At the r2SCAN level, Sr$_{4}$Zn$_{2}$AlSi$_{5}$ [P-6m2] shows an average QTAIM charge of Sr of 1.37 e, an average QTAIM charge of Zn of -0.31 e, an average QTAIM charge of Al of 1.25 e and an average QTAIM charge of Si of -1.22 e.

At the r²SCAN+rVV10 level, Ba2CuCl6 [P21/c] shows an electron effective mass of 27.00 m0.

At the r2SCAN level, ordered PtGa$_{0.75}$Al$_{0.25}$ [R3] shows a λ at the reflectance dip of 620 nm and a reflectivity at the dip of 47 %.

At the r²SCAN+rVV10 level, Rb5Nb2S4Cl9 [Immm] shows a conduction-band density-of-states effective mass of 8.4 m0, a N$_{c}$ at 300 K of 6.1e+20 cm^-3, an energy distance from the lowest conduction band to the next of 0.38 eV, a hole effective mass of 2.6 m0, a density of states effective mass of holes of 7.5 m0 and an effective valence band density of states (300 K) of 5.2e+20 cm^-3.

At the r2SCAN level, HfTaFe$_{2}$ [Fm-3m] shows an average QTAIM charge of Hf of 1.36 e, an average QTAIM charge of Ta of 0.64 e and an average QTAIM charge of Fe of -1.00 e.

According to r2SCAN, CuFeO [P4/nmm] has a L* (CIELAB colour) of 71, a redness (a*) of 1, a CIELAB b* of -9 and a C* (CIELAB color) of 9.

According to r²SCAN+rVV10, PdTeO3 [P21/m] has a G-modulus of 19.4 GPa, an elastic modulus of 50.3 GPa, a transverse contraction ratio of 0.30, a ρ of 6.19 g/cc, an incompressibility K of 39.7 GPa and a universal anisotropy factor A$_{U}$ of 4.1.

According to r2SCAN, Mg$_{9}$In$_{4}$ [I4/m] has a nearest-neighbour Mg–In distance of 3.10 Å.